| Compound | Space group | System | Functional | Remark | Result |
|---|---|---|---|---|---|
| tetragonal (P42/nmc) ZrO2 doped with 6.25 at.% Ce (cation basis) | - | polar-phase (111) in-plane lattice, ε∥ = +2%, this phase in its lowest-energy epitaxial orientation, single quasirandom Zr30Ce2O64 supercell | DFT-LDA | not checked against measurements; the tetragonal cell is distorted, and is tetragonal only on average | short lattice constant of the pseudocubic cell 5.088 Å; length of the middle pseudocubic axis 5.093 Å; longest pseudocubic lattice parameter 5.187 Å |
| pristine (001) facet of m-HfO2 | - | surface Hf atom (bonded to 6 O; 0.9 Å below the adsorbate-free surface's top heavy atom) beside reacted SiMe3Cl (split into C3H9Si (on O) and Cl (on Hf)), surface coverage 0.95 nm⁻² | r2SCAN ΔSCF on r2SCAN+rVV10 geometries | its lab check passed, but had no case like this; the surface is metastable, as it has a lower form; its calibration, in a metal, may not carry over; other products may be lower; less sure for a transition metal in a compound | Hf 4f7/2 binding energy (referenced to the vacuum level of the adsorbate-free surface, calibrated to one measured line) 22.12 eV |
| amorphous In-Ga-Zn oxide (In:Ga:Zn = 1:1:4) | - | O atom (bonded to 1 In and 3 Zn; 2.92 Å from the defect) at an O vacancy (charge 0; the missing O was bonded to 4 Zn; nearest metals Zn at 1.5 Å, Zn at 1.8 Å, Zn at 1.9 Å, Zn at 3.2 Å and Zn at 3.3 Å) | LAK on r2SCAN geometries | such values missed their lab check; a learned potential made the glass | nuclear quadrupole coupling constant C_Q of ¹⁷O 4.02 MHz |
| bare Cu(111) | - | reaction RuCpEt(CO)2 → Ru(C5H5)(CO)2* + Et* (RuCpEt(CO)2 = dicarbonyl(cyclopentadienyl)(ethyl)ruthenium), 0.88 nm² cell | optB88-vdW//r2SCAN+rVV10 | not checked against measurements | ΔE, separated reactants → adsorbed products -1.15 eV |
| (101) surface of α-cristobalite SiO2 with a single-silanol density of 4.9 nm⁻² | - | surface O atom (bonded to H and Si, and to Ga of the adsorbate; donating an H bond to O; 0.1 Å below the adsorbate-free surface's top heavy atom) beside intact adsorbed GaCl3, surface coverage 0.61 nm⁻² | r2SCAN+rVV10 | - | bond length d(O-H) 0.98 Å; bond length d(O-Si) 1.68 Å; interatomic distance of the O-Ga bond (substrate to adsorbate) 2.00 Å; r(H···O) as hydrogen-bond donor 2.04 Å |
| FeSi-type RuSi | P213, No. 198 | W_i defect | r2SCAN with HSE06 band edges | a lower state may be missing; a further charge may be stable; a charge may not be stable; this method missed its lab check | highest thermodynamically stable charge state 4 e; lowest stable net charge 2 e |
| Co_Al substitution at the Σ3 (111)[1-10] STGB in CsCl-type NiAl | - | solute concentration per unit boundary area: 3.52 nm⁻² | LDA + Landauer transport | the same calculation in r2SCAN missed its lab check on pure metals' clean boundaries; what a magnetic solute adds depends strongly on the functional; may not be converged | increase in resistance-area product over the clean boundary 0.509 fΩ m²; RA product 1.19 fΩ m²; ⟨R⟩, average electron reflection probability 56.3 %; conductance per area from the Landauer formula 0.4744 ×10¹⁵ S/m² |
| low-k organosilicate glass (SiCOH) with a 1:1 CH3:Si ratio (Si22C22O33H66 supercell) | - | one CH4 molecule, bottleneck geometry for a single cell: centre to nearest atom of the empty glass 1.88 Å, shortest guest–glass separation H···H 2.06 Å | rev-vdW-DF2 on r2SCAN+rVV10 geometries | not checked against measurements; the glass is a bond-switching model; what the saddle joins is unconfirmed; the top is approximate, as no saddle converged | permeation barrier (highest point on the lowest-barrier path through the glass, relative to the free gas) 0.36 eV; diffusion barrier (highest point on the lowest-barrier path through the glass, relative to the lowest-energy site) 0.61 eV |
| gaseous Ir(thd) | - | name: (2,2,6,6-tetramethyl-3,5-heptanedionato)iridium | ωB97M-V//ωB97X-D3(BJ) | not checked against measurements; a ground state's spin is unsure; spin-contaminated; lacks the spin-orbit correction | E(neutral) − E(anion) at the anion's equilibrium geometry 1.00 eV |
| c-BN | - | Si_B defect, [defect] = 1×10²⁰ cm⁻³, q = +1, ignoring scattering from mobile carriers | PBEsol (partly with r2SCAN force constants) + T-matrix and Boltzmann transport | the same calculation in r2SCAN missed its lab check on dopants that give free carriers; the defect's scattering is probably a little low | lattice thermal conductivity suppression (1 − κL/κL,0) at room temperature 40 %; 300 K thermal resistivity rise due to defects 0.76 m K/kW |
| aqueous oxidation of the Ge-Ge bond of Ge(SiH3)2(OH)-GeH3 (a cluster model of SiGe) by HO2⁻ | - | single-step oxidation in 1 M etchant, 3 extra water molecules treated explicitly | ωB97M-V/SMD//B3LYP-D4 | this method missed its lab check; ωB97M-V's barriers for Ge and SiGe are far above those from measured etch rates | gas-phase electronic contribution to ΔG‡ at 25 °C -67.9 kJ/mol; ΔΔG‡_solv (continuum model, 25 °C) 90.8 kJ/mol; vibrational zero-point term in the activation Gibbs energy at T = 25 °C 3.5 kJ/mol; finite-temperature enthalpy correction to the Gibbs free energy barrier (without ZPVE) at 25 °C 1.5 kJ/mol; entropy term (-TΔS) of the free energy barrier at 25 °C 51.7 kJ/mol |
| α-Al2O3 | - | Ga_Al defect, 1e20 neutral defects per cm³ at 300 K, in the relaxation time approximation | r2SCAN + T-matrix and Boltzmann transport | this method missed its lab check | frequency below which phonons carry 50% of the heat 4.5 THz; MFP below which phonons contribute 50% of the lattice thermal conductivity 50 nm |